Calculated properties

Q: What does r²SCAN give for CaCuPuSe3 [Cmcm]?
A: The width of the fully spin-polarized energy window below the VBM is 0.80 eV and the E_CBM(opposite spin) − E_CBM is 0.79 eV.

Task: estimate the r²SCAN result for Al₂La₃Ge₄ [C2/m].
Answer: bare conduction-electron plasma energy Ep 3.09 eV, smallest eigenvalue of the unscreened plasma frequency tensor 2.68 eV, position of the lowest plasmon resonance 14.03 eV, total solar absorptance of an opaque surface 45 %, T_lum (film thickness 10 nm) 24 % and spectral width of the indefinite-permittivity range 0.00 eV

Task: estimate the r²SCAN result for Hg₇Rb₂ [P3̄m1].
Answer: Hg 5d partial density of states at the Fermi level per eV per Hg atom 0.003

Task: estimate the HSE06 result for Hg2TaBr5 [I4mm].
Answer: computed lowest direct bandgap 0.15 eV, computed electronic band gap Eg with SOC included 0.10 eV and computed lowest direct bandgap including spin-orbit interaction 0.12 eV